Calculated properties

PBEsol gives Cs3NaF4 in Pm-3m (remark: doubtful: the cell and its end members may not have kept one structure) a ΔH_mix relative to CsF (Fm-3m) and NaF (Fm-3m) of 129.1 meV per atom.